Calculated properties

As5B2Ga3 (I-4m2) by DD-r2SCANH -> calculated E_gap 0.9 eV
Al3PSb2 (Imm2), +1.5% biaxial strain in the (001) plane by DD-r2SCANH -> calculated E_gap 1.5 eV
F6PtTl2 (Fm-3m) by hybrid DFT (HSE06) -> calculated E_gap 4.3 eV
Mg4O5V (I4/m) by TASK (remark: not the ground state) -> calculated E_gap 2.0 eV
CdMgS4Zn2 (Cm), +1.6% (001) biaxial strain by hybrid DFT (HSE06) -> calculated E_gap 3.0 eV
GeSnS2Se2 (Pm) by DFT (r2SCAN) -> calculated E_gap 0.6 eV
CuGaTi4 (I422) by DFT (PBEsol) -> calculated E_gap 0.0 eV
Ga2O3 (Pbcn) by evGW0@PBEsol -> calculated E_gap 4.5 eV; vs expt.: Ga2O3 (phase not stated): band gap = 4.6 eV (probably optical gap)
NiWO4 (nickel tungstate) (P2/c), ε_biax = +2% in the (001) plane, all other strains zero by TASK (remark: not the ground state) -> calculated E_gap 1.8 eV; vs expt.: unstrained NiWO4 (wolframite, P2/c): band gap = 2.97 eV
CsRbTeZn (I-4m2) by DD-r2SCANH -> calculated E_gap 2.9 eV
AsBiCa2K2 (P4mm), +0.75% (001) biaxial strain by DFT (r2SCAN) -> calculated E_gap 1.5 eV
chalcopyrite zinc tin arsenide (I-42d), at 2 gigapascals by hybrid DFT (HSE06) -> calculated E_gap 0.8 eV; vs expt.: ZnSnAs2 (chalcopyrite, I-42d) at ambient pressure: band gap = 0.73 eV (at Γ)
NaMgP (R-3m) by DFT (PBEsol) -> calculated E_gap 1.6 eV
AuAg3In2 (Pm) by DFT (r2SCAN) -> calculated E_gap 0.0 eV
AuGaIn2 (R3m) by hybrid DFT (HSE06) -> calculated E_gap 0.0 eV
TaWMoAs3 (R3), on the lattice of TaWMoP3 by DFT (r2SCAN) -> calculated E_gap 0.0 eV